DFT results

compound, symmetry, case, functional, remark, result, experiment
iron (Fe), "R-3m, #166", "(0001) facet, 13.5 Å thick", EAM (force field), -, specific surface energy 1.42 J m-2, "Fe (δ, Im-3m): mean surface energy = 1.91 J/m² (at melting point, in argon, zero creep)"
CHf6N5, "P2/m, #10", "C_N (q = 0) center (site 3 of 3), 24-atom supercell, referenced to the pure elements", MACE-MPA-0 (machine-learned potential), -, energy of formation 1.23 eV, -
Co3Pd2Pt, "C2/m, #12", -, HSE06 hybrid DFT, -, net magnetization 1.24 μ_B/atom, -
Cd2OS(110) surface, "I-42d, #122", 7.7 Å thick, MS2, doubtful: it includes the strain energy of another functional's geometry, specific surface energy 0.57 J m-2, -
SrLi2AlSe4, I222, -, r2SCAN meta-GGA, -, electronic DOS in a window of about ±0.4 eV centered on the Fermi energy 0.696 states/eV per atom, -
GeIn5(010) surface, "Cmmm, #65", 8.2 Å thick, MACE-MPA-0 (machine-learned potential), -, specific surface energy 0.26 J m-2, -
CoRu2Sc3, "Cmmm, #65", -, BEEF-vdW, -, electronic DOS in a window of about ±0.2 eV centered on the Fermi energy 0.703 states/eV per atom, -
Ir2PdSi2(100) surface, "P4/mbm, #127", 17.5 Å thick, HSE06 hybrid DFT, -, electronic DOS in a window of about ±0.2 eV centered on the Fermi energy 0.312 states/eV per atom, -